| Crystal | Space group | Case | Method | Remark | Volume per atom [Å^3/atom] |
|---|---|---|---|---|---|
| monoclinic Sr2FeNbO6 (strontium iron niobate) | C2/m | +2.4% axial strain in the [010] direction | SevenNet-0 (machine-learned potential) | not the ground state | 13 |
| rhombohedral BaLaNO | R3m | (0001) plane strained biaxially by -2.4% | DFT-HSE06 | - | 19 |